Calculated properties

[HSE06] w-AlN, platinum at the aluminum position, charge +1, spin 1, about C3v symmetry, nucleus: Al with 4 N at 1.87 to 1.91 Å, 2.99 Å from the atom with the most spin, mean of 3 alike (remark: the isotropic part lacks core polarization): smallest-magnitude principal value of the ²⁷Al hyperfine tensor = -3.35 MHz, principal ²⁷Al hyperfine coupling of second-largest magnitude = -4.48 MHz, largest-magnitude principal value of the ²⁷Al hyperfine tensor = -4.66 MHz
[HSE06] α-Al2O3 in R-3c, pair made of lanthanum at the aluminum position and zinc at the aluminum position, charge 0, spin 1/2, about C1 symmetry, nucleus: Al with 6 O at 1.85 to 1.98 Å, 1.85 Å from the atom with the most spin (remark: the isotropic part lacks core polarization): smallest-magnitude principal value of the ²⁷Al hyperfine tensor = -12.9 MHz, principal ²⁷Al hyperfine coupling of second-largest magnitude = -14.9 MHz, largest-magnitude principal value of the ²⁷Al hyperfine tensor = -15.6 MHz